DFT results

## triclinic CaSi2O5, calculated at 600 K
r2SCAN results
wavenumber below which vibrational modes carry 50% of the heat current: 97 1/cm
wavenumber below which vibrational modes carry 90% of the heat current: 415 1/cm

## ZnIn2SnSb4 (I-42m), calculated at 300 K
r2SCAN+rVV10 results
wavenumber below which vibrational modes carry 50% of the heat current: 30 1/cm
wavenumber below which vibrational modes carry 90% of the heat current: 69 1/cm

## BaMnAsO6 (P312), calculated at 300 K
r2SCAN+U results
wavenumber below which vibrational modes carry 50% of the heat current: 60 1/cm
wavenumber below which vibrational modes carry 90% of the heat current: 158 1/cm

## Ba2Zn2Ga2Cr7Sn2O22 (P-3m1), calculated at 600 K
r2SCAN+U results
wavenumber below which vibrational modes carry 50% of the heat current: 64 1/cm
wavenumber below which vibrational modes carry 90% of the heat current: 279 1/cm

## Y2O2(SO4) (C2/c), calculated at 600 K
r2SCAN results
wavenumber below which vibrational modes carry 50% of the heat current: 93 1/cm
wavenumber below which vibrational modes carry 90% of the heat current: 469 1/cm

## BaCu3O4 (Cmmm), at 600 K
r2SCAN results
wavenumber below which vibrational modes carry 50% of the heat current: 74 1/cm
wavenumber below which vibrational modes carry 90% of the heat current: 259 1/cm

## LiGe2N3 (Cmc21), calculated at 600 K
r2SCAN results
wavenumber below which vibrational modes carry 50% of the heat current: 95 1/cm
wavenumber below which vibrational modes carry 90% of the heat current: 219 1/cm

## Ga2Te2S (Cc), at 300 K
r2SCAN+rVV10 results
wavenumber below which vibrational modes carry 50% of the heat current: 33 1/cm
wavenumber below which vibrational modes carry 90% of the heat current: 66 1/cm

## Cu2CdGeTeS3 (Cm), calculated at 300 K
r2SCAN results
wavenumber below which vibrational modes carry 50% of the heat current: 29 1/cm
wavenumber below which vibrational modes carry 90% of the heat current: 57 1/cm

## ZrAl8C7 (R-3m), calculated at 300 K
r2SCAN results
wavenumber below which vibrational modes carry 50% of the heat current: 147 1/cm
wavenumber below which vibrational modes carry 90% of the heat current: 378 1/cm

## InAl2F9 (P321), calculated at 600 K
r2SCAN results
wavenumber below which vibrational modes carry 50% of the heat current: 66 1/cm
wavenumber below which vibrational modes carry 90% of the heat current: 376 1/cm

## CdZnTe2 (P-4m2), at 300 K
r2SCAN+rVV10 results
wavenumber below which vibrational modes carry 50% of the heat current: 31 1/cm
wavenumber below which vibrational modes carry 90% of the heat current: 72 1/cm